crystal	space group	functional	formation energy [eV per atom]
tetragonal SrAgGe₃	I4mm	HSE06	-0.25